Computed values

| Crystal | Space group | Case | Theory | Remark | Result |
|---|---|---|---|---|---|
| tetragonal perovskite PTO | - | Er_Ti, sublattice concentration 1/8 | DFT-PBEsol | doubtful | net spin magnetization integrated over the cell 3.849 μ_B; largest local magnetic moment (spin contribution) 3.000 μ_B |
| hexagonal yttrium fluoroselenide | No. 187 | - | DFT-PBEsol | - | formation energy per atom -2.91 eV atom⁻¹ |
| trigonal Pd2AuSe3 | No. 164 | - | DFT (r2SCAN) | - | density of electronic states g(E) within roughly 0.4 eV on either side of the Fermi level 0.330 states/eV per atom |
| monoclinic Rb2Na3Br5 | No. 12 | - | DFT (r2SCAN) | - | volume 32.7 Å³ per atom |